Computed values

| formula | symmetry | system | functional | remark | result |
|---|---|---|---|---|---|
| BaO₂SSn | P4/mmm | under 8 GPa | DFT (r2SCAN) | doubtful | N(E) within ~0.2 eV of EF 0.028 states/eV per atom |
| Co₂IrTa | P4/mmm | applied [110]–[001] shear of +1.12% | DFT-LDA | - | N(E) within ~0.2 eV of EF 0.877 states/eV per atom; ⟨vF⟩ 2.942 10⁵ m/s |
| BNbSi₂ | R3m | - | SCAN | - | N(E) within ~0.2 eV of EF 0.376 states/eV per atom; ⟨vF⟩ 5.728 10⁵ m/s |
| AsNbPTa | Imm2 | applied [001]–[010] shear of +4.5% | DFT (PBEsol) | doubtful | N(E) within ~0.2 eV of EF 0.129 states/eV per atom |
| HfTaNi6 | P-6m2 | - | MS2 | - | N(E) within ~0.2 eV of EF 0.468 states/eV per atom |
| PtCu2Al2 | R3m | - | LAK | - | N(E) within ~0.2 eV of EF 0.367 states/eV per atom |
| Al₂TaTi | Pmmm | under 3 GPa | DFT (PBE) | - | N(E) within ~0.2 eV of EF 0.641 states/eV per atom |
| NiAs-type NbS | P6₃/mmc | (0001)-plane biaxial strain: +3% | DFT-LDA | - | N(E) within ~0.2 eV of EF 0.651 states/eV per atom; ⟨vF⟩ 5.180 10⁵ m/s; E(ε) − E(0) 23.53 meV atom⁻¹; mean in-plane stress σ∥ (positive = tensile) 8.648 GPa |
| C₃GeSi₄ | P3m1 | under 3 GPa | GFN1-xTB (tight binding) | - | N(E) within ~0.2 eV of EF 0.203 states/eV per atom |
| MnNi₂Pt | Pmm2 | (001)-plane biaxial strain: -2% | DFT-LDA | - | N(E) within ~0.2 eV of EF 1.307 states/eV per atom; ⟨vF⟩ 2.123 10⁵ m/s; spin polarization ratio near the Fermi energy 11.63 %; maximum site-projected spin moment 3.144 μ_B |
| HfMo₂NbW₂ | Imm2 | at the lattice parameters of HfZrW₂Mo₂ | WC | - | N(E) within ~0.2 eV of EF 0.574 states/eV per atom |
| CaCuP | P63/mmc | -0.75% biaxial strain in the (0001) plane | DFT (PBEsol) | doubtful | N(E) within ~0.2 eV of EF 0.131 states/eV per atom |